Calculated properties

Au(111) deposited on fluorite-type CeO2(111)
functional: r2SCAN+rVV10 with HSE06 band edges
electron barrier: 0.97 eV

In(101) deposited on wurtzite-type GaN(11−20)
functional: r2SCAN+rVV10 with HSE06 band edges
electron barrier: 1.15 eV